Computed values

With RPBE on rescaled rev-vdW-DF2 geometries, we obtain for B_Mo in MoSi2(10-11) (hexagonal, Si termination, site depth 2.4 Å) (B relaxes off the site) (remark: the same calculation in rev-vdW-DF2 missed its lab check on pure metals; metastable, as the impurity lies lower away from the site) a B-on-Mo defect formation energy E_f (chemical potentials: gas-phase BH3 − 3/2 H2 for B, elemental solid for Mo) of 2.98 eV. With optB88-vdW//r²SCAN+rVV10, we obtain for the reaction O-H* + Hf(MeCp)2Me(OMe) → O-Hf(MeCp)2Me* + MeOH (Hf(MeCp)2Me(OMe) = methoxo(methyl)bis(methylcyclopentadienyl)hafnium) at a full inhibitor layer of acetic acid (bound by AcOH + OH* → C2H3O2* + H2O; 3.4 per nm²) on amorphous SiO2 with 4.1 OH per nm² (1.45 nm² cell) (remark: not checked against measurements; a spectator ligand has slipped on or left its metal; from a constrained structure, not a true saddle; one patch of a glass that a learned potential made; the slab has a lower form) an apparent barrier (transition state vs. separated reactants) of 0.87 eV, a reaction barrier from the adsorbed state of 2.00 eV and a shift of the transition-state energy by the inhibitor, inhibited less uninhibited surface, each at its best site of 2.04 eV. Calculations on an In atom (bonded to 4 O at 2.14 to 2.29 Å and 1 Zn at 2.60 Å; 2.2 Å from the defect's centre; 4.6 Å into the amorphous In3GaZn2O8 from the interface) at an O vacancy (charge 0; 2.8 Å into the amorphous In3GaZn2O8 from the interface) in a stack of bilayer of a-Al2O3 on top of a-In3GaZn2O8 with HSE06 ΔSCF (remark: atoms' shifts narrowly missed their lab check; one small model of the interface; includes a wider rearrangement of the stack) yield an In 3d chemical shift relative to the same atom in the absence of the defect of -0.95 eV. Calculations on HCl(ads) → Cl(ads) + H(ads) on Ir(111) with 6.8 Cl atoms per nm² preadsorbed (1.03 nm² cell) with harmonic transition-state theory on r²SCAN+rVV10//rev-vdW-DF2 (remark: the same calculation in rev-vdW-DF2 missed its lab check on clean surfaces' barriers; any barrier to entering the layer is left out) yield a decadic logarithm of the reactive sticking coefficient at 300 °C in the absence of blocking by the layer of -0.1. With HSE06 on r²SCAN geometries, we obtain for an O atom (bonded to 2 Ga and 1 Zn; 3.96 Å from the defect) at interstitial H (charge -1; as H on metal; nearest metals In at 1.8 Å, Ga at 2.1 Å, Ga at 2.6 Å, Ga at 2.8 Å and Ga at 2.8 Å) in InGaZnO4 (amorphous, quench rate = 3 K/ps) (remark: such values missed their lab check; a learned potential made the glass; usually not the lowest form at this charge; includes a lasting rearrangement of the glass) a ¹⁷O quadrupolar coupling constant C_Q of 4.84 MHz. With PBEsol, we obtain for the Au impurity on the (111) surface of cubic nickel [No. 225] (unreconstructed, with the B step (close-packed, with a triangular microfacet), on the vicinal (332) surface with terraces 11.3 Å wide, one Au per 7.3 Å of step, with Au in place of a top-layer Ni atom at the step's foot) a height h above the ideal (unrelaxed) step edge of -1.79 Å, a lateral offset from the unrelaxed step edge toward the lower terrace of 0.84 Å and a shortest Au-Ni interatomic distance of 2.48 Å. Calculations on interstitial Ni diffusion in 4H-silicon carbide (path: the lowest for long-range travel within one plane, charge 0) with r²SCAN (remark: not checked against measurements) yield an activation energy for migration under hydrostatic strain, volume change -1.5% of 1.906 eV, an activation energy for migration under hydrostatic strain, volume change +1.5% of 1.694 eV, a hopping barrier for (001) biaxial strain of -2% of 1.900 eV, a minimum hopping barrier among orientations at ε = -1% under uniaxial stress σ ∥ [100] of 1.792 eV and a minimum hopping barrier among orientations at ε = +1% under uniaxial stress σ ∥ [100] of 1.734 eV. Calculations on atomic Cl adsorbed on amorphous HfO2 with 6.7 F per nm² (coverage 0.84 per nm²) with rev-vdW-DF2//r²SCAN+rVV10 (remark: not checked against measurements; one small patch, and a learned potential made the glass; the surface is metastable, as it has a lower form) yield a binding energy to the surface (negative if bound) of -1.26 eV and an Ead referenced to 0.5 Cl2 of 0.15 eV.